Computed values

crystal & space group & case & method & remark & E$_{surf}$ [J m-2] \\
\hline
Bi$_3$AgO$_4$Br$_2$(110) slab & Amm2, #38 & 5.9-Å-thick slab & vdW-DF3-opt1 & doubtful: it includes the strain energy of another functional's geometry & 0.7 \\
InPdTi(10-10) slab & P-62m, #189 & 17.6-Å-thick slab & DFT-r2SCAN & doubtful & 1.5 \\
Al$_8$Mo$_2$W(100) slab & C2/m, #12 & 9.0-Å-thick slab & BLYP & doubtful: it includes the strain energy of another functional's geometry & 1.7 \\
ZrHf$_3$N$_3$(11-20) slab & R3m, #160 & 6.4-Å-thick slab & DFT-PBEsol & - & 2.6 \\
CrTa$_8$(110) slab & I4/mmm, #139 & 6.9-Å-thick slab & r2SCAN+rVV10 & - & 2.9 \\
Hf$_2$Te$_3$(100) slab & P2$_1$/m, #11 & 13.9-Å-thick slab & DFT (LDA) & doubtful: it includes the strain energy of another functional's geometry & 0.8 \\
Mg$_3$Ba(110) slab & Fm-3m, #225 & 16.5-Å-thick slab & N12-SX & doubtful: it includes the strain energy of another functional's geometry & 0.6 \\
Lu$_2$Te$_3$(100) slab & Fddd, #70 & 8.4-Å-thick slab & WC & doubtful: it includes the strain energy of another functional's geometry & 0.8 \\
perovskite GaLuO$_3$(100) slab & Pnma, #62 & 11.0-Å-thick slab & HSE12s+SOC & doubtful: it includes the strain energy of another functional's geometry & 1.4 \\
AuFe$_2$Zr$_3$(101) slab & P4/mmm, #123 & 8.9-Å-thick slab & DFT-PBEsol & - & 2.1 \\
MnW$_4$(100) slab & I4/m, #87 & 3.4-Å-thick slab & DFT-PBEsol & - & 3.5 \\
Al$_5$Ni$_2$TaTi$_2$(100) slab & P4/mbm, #127 & 17.2-Å-thick slab & BEEF-vdW & doubtful: it includes the strain energy of another functional's geometry & 1.7 \\
HfNbCSn(11-20) slab & P-3m1, #164 & 6.5-Å-thick slab & DFT-r2SCAN & - & 2.1 \\
Sn$_2$Al$_2$Ba$_3$(100) slab & Immm, #71 & 9.1-Å-thick slab & PET-OMAD-S (machine-learned potential) & - & 0.7 \\
SnHgNa$_2$Se$_4$(100) slab & I-4, #82 & 16.8-Å-thick slab & PET-OMAD-S (machine-learned potential) & - & 0.2 \\
GaPd$_2$Y(100) slab & Pnma, #62 & 10.9-Å-thick slab & SevenNet-l3i5 (machine-learned potential) & - & 1.2 \\